formula, symmetry, case, method, result
alpha-quartz GeO2, P3121, "+3% biaxial strain in the (0001) plane, other dimensions held", r2SCAN+D3(BJ), "energy relative to the unstrained cell 6.290 meV/atom; mean in-plane stress, positive in tension 2.385 GPa"
orthorhombic BaSrAl4S4Se4, C222, at p = 4 GPa, HSE12, theoretical smallest direct gap 4.604 eV
monoclinic Ba2HgS2Br2, C2/m, -, GGA-PBEsol, static dielectric constant 7.3
monoclinic TiZrSnS2Se4, Cm, -, BEEF-vdW, volume 26.5 Å³/atom
Hf3TiCN3, Pm-3m, -, LDA, density of states within about 0.2 eV of the Fermi level 0.346 states/eV per atom; shear modulus (Hill average) 198.1 GPa; Young's modulus (Hill average) 485.9 GPa; elastic constant C11 641.5 GPa; elastic constant C12 123.3 GPa; elastic constant C44 165.3 GPa
rhombohedral SrNiCu2, R-3m, -, mBEEF, volume 19.2 Å³/atom
cubic TiCr2, Fd-3m, "(001) biaxial strain, ε_∥ = +3%, ε_⊥ = 0", OFR2, "density of states within about 0.2 eV of the Fermi level 0.552 states/eV per atom; energy relative to the unstrained cell 31.59 meV/atom; mean in-plane stress, positive in tension 12.52 GPa"
hexagonal MnGaO3, P63/mmc, cell parameters taken from NiGaO3, GGA-PBEsol, lowest optical phonon at the zone centre (negative if imaginary) 89.65 cm⁻¹
Cd6ZnS2Se5, R3m, -, PET-OMAD-S (machine-learned potential), elastic constant C44 13.85 GPa; Poisson's ratio (Hill average) 0.365; longitudinal speed of sound in a polycrystal 3.749 km/s; transverse speed of sound in a polycrystal 1.729 km/s; elastic Debye temperature 195.0 K
tetragonal Cr5MoSi2, P-4m2, -, GGA-PBEsol, density of states within about 0.4 eV of the Fermi level 0.676 states/eV per atom; shear modulus (Hill average) 156.2 GPa; Young's modulus (Hill average) 391.4 GPa; highest zone-centre vibration of the computed cell 427.7 cm⁻¹; energy of mixing from Mo3Si and Cr3Si in the Pm-3n structure 40.37 meV/atom; Poisson's ratio (Hill average) 0.253
tetragonal MoPt2Co, P4/mmm, -, OFR2, formation energy -0.19 eV/atom
triclinic bismuth orthoniobate, -, -, r²SCAN, mean electronic relative permittivity 5.738; long-wavelength refractive index (mean over directions) 2.395